DFT results

Crystal	Symmetry	Theory	Result
Ca2Ag2IrO6	C2/m	DFT-r2SCAN	largest local spin moment inside an integration sphere 1.10 Bohr magnetons
YbTe	Fm-3m	r²SCAN+rVV10	D(E$_F$) 0.44 per eV per atom
K1 Li2 Np3 S8	R3m, #160	r²SCAN+rVV10	formation energy from the elements -1.58 eV per atom
Fe1 Ir5	Cm, #8	DFT-r2SCAN	B$_0$ 329 GPa
Cr3 Ta2 V1	R$\bar{3}$m, #166	DFT-r2SCAN	lightness (L*) 84; CIELAB a* -2; b* 0.00; chroma in the CIE L*a*b* colour space 2
Bi4 Ni4 Ti3	I$\bar{4}$2m, #121	r²SCAN shifted to the HSE06 gap	calculated absorption onset relative to the band gap 0.54 eV; direct absorption onset at α = 10 μm⁻¹ 1.44 eV; optical absorption coefficient for vertical transitions at a wavelength of 589 nm 74 per μm; η$_{max}$ of an ideal 0.5 μm thick solar cell (direct transitions only) 13.9 %
Zr3PtC	Imma	DFT-r2SCAN	Zr–C nearest-neighbor distance 2.29 Å; Zr–Pt nearest-neighbor distance 2.64 Å
Ru1 Sc1 Zr2	P4mm, #99	DFT-r2SCAN	ε$_1$ at 633 nm -1.8; imaginary part of the dielectric function at 633 nm 18
Au4 Rh1 Sc1	C2/m, #12	DFT-r2SCAN	absorption cross section per unit volume of a small sphere in water from 400 to 700 nm 14 μm²/μm³; absorption cross section per unit volume of a small sphere in water from 700 to 1350 nm 5.6 μm²/μm³
Al8 La1 Mg3	P3m1, #156	DFT-r2SCAN	mean La Bader volume 23.4 Å^3; mean Mg Bader volume 7.5 Å^3; mean Al Bader volume 23.5 Å^3
Ba2 Pt6 Sb1 Sn1	C2/m, #12	DFT-r2SCAN	number of 5p electrons per tin atom in filled states 2.9; E$_F$-referenced center of mass of the occupied Sn 5p partial DOS -3.67 eV; number of 5s electrons per antimony atom in filled states 1.6; E$_F$-referenced center of mass of the occupied Sb 5s partial DOS -10.55 eV; number of 5p electrons per antimony atom in filled states 3.5; E$_F$-referenced center of mass of the occupied Sb 5p partial DOS -4.24 eV
Ba2 Eu1 O6 Pa1	P2$_1$/c, #14	r²SCAN shifted to the HSE06 gap	zero-frequency electronic refractive index 1.92; electronic part of the relative permittivity (ε$_{el}$) 3.70; real refractive index (589 nm) 1.96; double refraction at long wavelengths 0.017; double refraction for 589 nm light 0.018; V$_d$ 30
KLiNp2Se4	Cmcm	r²SCAN+rVV10	size of the Li NMR quadrupolar coupling C$_Q$ 0.052 MHz; position of the highest-frequency peak in the lithium NQR spectrum 0.027 MHz
Al1 Cr1 Se3	Cmc2$_1$, #36	r²SCAN+rVV10	total magnetic moment per atom 0.60 Bohr magnetons per atom
Au1 Cu3 Y4	Pmm2, #25	DFT-r2SCAN	reflectance at 450 nm 45 %; reflectance at 550 nm 58 %; reflectance at 633 nm 64 %; reflectance at 650 nm 65 %
Ba1 Br6 In1 K1	P$\bar{3}$1c, #163	r²SCAN+rVV10	average net Bader charge per K atom 0.86 e; average net Bader charge per Ba atom 1.59 e; average net Bader charge per In atom 1.55 e; average net Bader charge per Br atom -0.67 e